First-principles data

Within r2SCAN, a substitutional cadmium dopant (CdHg) (site 1 of 2) in elemental mercury (P63/mmc) (doped with 25% cadmium) is found to have a lattice parameter c of 10.81 Å. Yttrium on the vanadium site (Y(V)) in barium orthovanadate (R-3m) (1 of 4 replaced) was studied in HSE06, where its lattice parameter c equals 21.23 Å, its average distance from the impurity site to the 4 nearest atoms equals 2.142 Å and its ΔV_atom/V_atom equals 4.236 %. Within r2SCAN, nitrogen on the phosphorus site (NP) in tantalum phosphide (I41md) (1 of 18 replaced) (remark: doubtful: the k-mesh, or the interpolation on it, may be too coarse) is found to have a lattice parameter c of 11.39 Å. Tungsten on the sodium site (WNa) (site 1 of 2) in C14 Laves phase Na2Ba (1 of 24 replaced) was studied in r2SCAN (remark: doubtful), where its lattice parameter c equals 11.98 Å. Within r2SCAN, PbSi3C2Ge2 (Fmm2) is found to have a lattice parameter c of 10.78 Å, a density of 5.579 g/cc, a mean NN distance of 2.102 Å and an average distance d_avg from Pb to the 4 nearest atoms of 2.694 Å. Rhenium on the copper site (ReCu) in BaCu2O2 (I41/amd) (doped with 12.5% rhenium) was studied in HSE06, where its lattice parameter c equals 10.08 Å, its average distance from the impurity site to the 2 nearest atoms equals 1.816 Å and its ΔV_atom/V_atom equals 2.374 %. Pd substituting for Sn in Sn2TiO4 (P42/mbc) (1 in 8) was studied in r2SCAN, where its lattice parameter c equals 5.963 Å, its average distance from the impurity site to the 3 nearest atoms equals 2.414 Å and its ΔV_atom/V_atom equals -3.195 %. Bi substituting for Sb in CdSb2Se4 (C2/m) (1 in 12) was studied in r2SCAN+D3(BJ) (remark: doubtful), where its lattice parameter c equals 7.443 Å.